DFT results

| Compound | Space group | Method | ΔH_mix relative to AgInSn (F4̄3m) and AuInSn (F4̄3m) [meV atom⁻¹] |
|---|---|---|---|
| AgAu₃In₄Sn₄ | P4̄3m | r2SCAN meta-GGA | 1.722 |
| Ag₃AuIn₄Sn₄ | P4̄3m | GGA-PBEsol | 1.694 |